Compound  Space group  Case  Functional  Result
GdCoPb5  No. 123  -1% biaxial strain in the (001) plane  hybrid DFT (HSE06)  mean atomic volume 27.2 Å^3/atom
Mo2Cr3C2  No. 12  +1.2% uniaxial strain along [100]  DFT (r2SCAN)  distance from chromium to the furthest atom in its first coordination sphere 2.091 angstrom; average strain perpendicular to the loading direction -0.408 %